* orthorhombic HgLi2GeO4 (C2221, orthorhombic), +3% axial strain along [010] at fixed cross-section: SevenNet-0+D3(BJ) (machine-learned potential) strain energy 4.017 meV atom⁻¹, uniaxial normal stress (compression negative) 3.298 GPa
* beta-TaNO (P21/c), -0.75% uniaxial strain along [100]: DFT-PBE average electron effective mass 0.76 m_e
* AlBNSb (R3m, #160): PET-OMAD-S (machine-learned potential) atomic volume 14.4 Å³ per atom
* BeNi (Pm-3m): DFT-PBE atomic volume 8.9 Å³ per atom